Calculated properties

With DD-RSH-CAM, we obtain for P on N's site in Al7BN8 (Cm) (an ordered alloy, on the 2a site with 1 B + 3 Al neighbours at a mean 1.83 Å) (remark: this charge state isn't settled) a distance between P and its nearest neighbor B in the 0 charge state of 1.94 Å, a P displacement from the ideal lattice site, charge state 0 of 0.03 Å, a distance between P and its nearest neighbor B in the -2 charge state of 1.95 Å and a P displacement from the ideal lattice site, charge state -2 of 0.03 Å.